DFT results

| crystal | symmetry | case | method | remark | calculated gap between filled and empty levels [eV] |
|---|---|---|---|---|---|
| Ge3Si3N8 | R3 | C incorporated on the N sublattice (C_N) (next to 3 Si), on 1 of 16 sublattice sites | PBE | - | 1.044 |
| indium gallium aluminum arsenide In2GaAlAs4 | R3m | Pb incorporated on the Ga sublattice (Pb_Ga), on 1 of 4 sublattice sites | PBEsol | - | 0.000 |
| SnZnSeTe | P3m1 | Al incorporated on the Sn sublattice (Al_Sn) (3-fold site), on 1 of 8 sublattice sites | rev-vdW-DF2 | - | 0.000 |
| Ge3Si5 | P3m1 | neutral Si vacancy (V_Si) (site 4 of 5), supercell of 32 atoms | vdW-DF-C09 | - | 0.000 |
| Mo4S5Te3 | P3m1 | - | r2SCAN+D3(BJ) | - | 0.000 |
| Ba2AgO6I | Fm-3m | Br incorporated on the I sublattice (Br_I), on 1 of 4 sublattice sites | PBEsol | - | 0.000 |
| Mg6S5Se | P3m1 | Sb incorporated on the Se sublattice (Sb_Se), on 1 of 4 sublattice sites | HSE06 | - | 0.000 |
| SnSi5 | P3m1 | neutral Sn vacancy, 24-atom cell | SCAN | - | 0.000 |
| InGa3Te2Se2 | P3m1 | neutral Ga-on-Te antisite (Ga_Te) (next to 3 Ga), supercell of 32 atoms | PBE+D3(BJ) | doubtful: the moment doesn't fit the electron count, so bands are partly filled on this k-mesh | 0.000 |
| HfSnSiGeO8 | I-4m2 | neutral O vacancy (2-fold site), 24-atom cell | mBJ | - | 1.742 |
| Ge7Si5 | P3m1 | - | GFN1-xTB (tight binding) | - | 0.103 |
| ScAlCS | Pmm2 | neutral Sc vacancy (V_Sc), supercell of 32 atoms | LDA | - | 0.000 |